Simulation summary

Sr2CdSb2 [Cmc21]; vdW-DF-cx; volume: 33 Å³/atom